DFT results

RPBE//r2SCAN+rVV10 run on clean (110) face of GaSb, neutral B atom on Ga's site, 1.58 nm² supercell (remark: r2SCAN+rVV10 missed its lab check) finished: segregation energy, 6th atomic layer → first (top) atomic layer (negative = favourable) = 0.13 eV, segregation energy from the sixth atomic layer to the second atomic layer, negative if favourable = -0.01 eV, E(layer 3) − E(layer 6) = -0.09 eV, segregation energy from the sixth to the fourth atomic layer, negative if favourable = -0.01 eV
HSE06-D3(BJ)//r2SCAN+rVV10 run on clean (110) face of InSb, neutral Ge atom on In's site, 1.80 nm² supercell (remark: r2SCAN+rVV10 missed its lab check) finished: segregation energy, 6th atomic layer → first (top) atomic layer (negative = favourable) = -0.45 eV, segregation energy from the sixth atomic layer to the second atomic layer, negative if favourable = -0.17 eV, E(layer 3) − E(layer 6) = -0.09 eV, segregation energy from the sixth to the fourth atomic layer, negative if favourable = 0.00 eV